appearance of O⁺ from gaseous Ta(O)H under electron impact (co-products: TaH + 2 e⁻) / PBE0-D3(BJ)//ωB97X-D3(BJ) (remark: not checked against measurements; includes a large, rough spin-orbit shift; a ground state's spin is unsure) / 0 K thermochemical limit for the reaction 21.94 eV
the gas-phase dissociative electron attachment e⁻ + GeHEt → GeEt + H⁻ / B2GP-PLYP-D3(BJ)//ωB97X-D3(BJ) (remark: not checked against measurements) / 0 K thermochemical limit for the reaction 2.32 eV
the gas-phase dissociative ionization e⁻ + GaCpMe2 → GaCpMe⁺ + CH3 + 2 e⁻ / ωB97M-V//ωB97X-D3(BJ) (remark: not checked against measurements) / 0 K thermochemical limit for the reaction 8.44 eV
gas-phase dissociative ionization e⁻ + SnMe3(OMe) → SnMe3⁺ + OCH3 + 2 e⁻ / r²SCAN-D4//ωB97X-D3(BJ) (remark: not checked against measurements) / 0 K thermochemical limit for the reaction 9.66 eV
gas-phase dissociative ionization e⁻ + Ta(iPr)F4 → TaF4 + iPr⁺ + 2 e⁻ / ωB97M-V//ωB97X-D3(BJ) (remark: not checked against measurements) / 0 K thermochemical limit for the reaction 9.94 eV
appearance of Cl⁺ from gaseous GeFCl<sub>2</sub> under electron impact (co-products: GeFCl + 2 e⁻) / B2GP-PLYP-D3(BJ)//ωB97X-D3(BJ) (remark: not checked against measurements) / 0 K thermochemical limit for the reaction 14.66 eV
appearance of Cl⁺ from gaseous TiCl<sub>2</sub>(NH<sub>3</sub>) under electron impact (co-products: TiCl(NH<sub>3</sub>) + 2 e⁻) / CCSD(T)//ωB97X-D3(BJ) (remark: not checked against measurements; a ground state's spin is unsure) / 0 K thermochemical limit for the reaction 18.25 eV
gas-phase dissociative ionization e⁻ + Ir(MeCp)(chd) → Ir(chd)⁺ + MeCp + 2 e⁻, chd: 1,3-cyclohexadiene / r²SCAN-D4//ωB97X-D3(BJ) (remark: not checked against measurements) / 0 K thermochemical limit for the reaction 11.35 eV
gas-phase ion-pair formation e⁻ + InMe3(NCMe) → InMe2(NCMe)⁺ + CH3⁻ + e⁻, NCMe: acetonitrile / r²SCAN-D4//ωB97X-D3(BJ) (remark: not checked against measurements) / 0 K thermochemical limit for the reaction 7.49 eV
ion-pair dissociation of gaseous TeI into Te⁺ and I⁻ by electron impact / r²SCAN-D4//ωB97X-D3(BJ) (remark: not checked against measurements) / 0 K thermochemical limit for the reaction 7.92 eV
the gas-phase dissociative ionization e⁻ + Fe(CO)3(PH3) → Fe(CO)3 + PH3⁺ + 2 e⁻ / PBE0-D3(BJ)//ωB97X-D3(BJ) (remark: not checked against measurements; a ground state's spin is unsure) / 0 K thermochemical limit for the reaction 10.94 eV
gas-phase dissociative ionization e⁻ + TaCl(NMe2) → Ta(NMe2) + Cl⁺ + 2 e⁻ / ωB97M-V//ωB97X-D3(BJ) (remark: not checked against measurements; a ground state's spin is unsure; spin-contaminated) / 0 K thermochemical limit for the reaction 18.05 eV
the gas-phase dissociative electron attachment e⁻ + SbH2F → SbHF + H⁻ / r²SCAN-D4//ωB97X-D3(BJ) (remark: not checked against measurements) / 0 K thermochemical limit for the reaction 1.99 eV
the gas-phase dissociative ionization e⁻ + SbF3 → SbF2 + F⁺ + 2 e⁻ / ωB97M-V//ωB97X-D3(BJ) (remark: not checked against measurements) / 0 K thermochemical limit for the reaction 22.36 eV
gas-phase dissociative ionization e⁻ + GaMe3(SMe2) → GaMe2(SMe2)⁺ + CH3 + 2 e⁻ / B2GP-PLYP-D3(BJ)//ωB97X-D3(BJ) (remark: not checked against measurements) / 0 K thermochemical limit for the reaction 8.11 eV
the gas-phase dissociative electron attachment e⁻ + Si3Cl8 → Si(SiCl3)Cl2 + SiCl3⁻, parent molecule: octachlorotrisilane / r²SCAN-D4//ωB97X-D3(BJ) (remark: not checked against measurements) / 0 K thermochemical limit for the reaction 0.23 eV
gas-phase ion-pair formation e⁻ + RuMe(CO)2 → RuMe(CO)⁻ + CO⁺ + e⁻ / B2GP-PLYP-D3(BJ)//ωB97X-D3(BJ) (remark: not checked against measurements; a ground state's spin is unsure) / 0 K thermochemical limit for the reaction 14.54 eV
gas-phase dissociative electron attachment e⁻ + SiHMe(OEt)2 → SiH(OEt)2⁻ + CH3 / PBE0-D3(BJ)//ωB97X-D3(BJ) (remark: not checked against measurements) / 0 K thermochemical limit for the reaction 2.69 eV
gas-phase ion-pair formation e⁻ + Nb(OEt) → Nb⁺ + OEt⁻ + e⁻ / B2GP-PLYP-D3(BJ)//ωB97X-D3(BJ) (remark: not checked against measurements; an atom's spin-orbit lowering may be too small) / 0 K thermochemical limit for the reaction 9.38 eV
gas-phase dissociative electron attachment e⁻ + Zn(CH2Ph)Cl → Zn(CH2Ph) + Cl⁻ / PBE0-D3(BJ)//ωB97X-D3(BJ) (remark: not checked against measurements) / 0 K thermochemical limit for the reaction 0.95 eV
the gas-phase ion-pair formation e⁻ + SeOF4 → SeOF3⁺ + F⁻ + e⁻ / B2GP-PLYP-D3(BJ)//ωB97X-D3(BJ) (remark: not checked against measurements) / 0 K thermochemical limit for the reaction 9.87 eV
e + GaI<sub>3</sub> → I + GaI<sub>2</sub>+ + 2e (dissociative ionization, gas phase) / ωB97M-V//ωB97X-D3(BJ) (remark: not checked against measurements) / 0 K thermochemical limit for the reaction 10.10 eV
the gas-phase ion-pair formation e⁻ + InMe2Br → InMeBr⁺ + CH3⁻ + e⁻ / B2GP-PLYP-D3(BJ)//ωB97X-D3(BJ) (remark: not checked against measurements) / 0 K thermochemical limit for the reaction 9.42 eV
reaction CHI<sub>3</sub>(g) + e⁻ → CI<sub>3</sub>⁻(g) + H(g) / CCSD(T)//ωB97X-D3(BJ) (remark: not checked against measurements) / 0 K thermochemical limit for the reaction 1.39 eV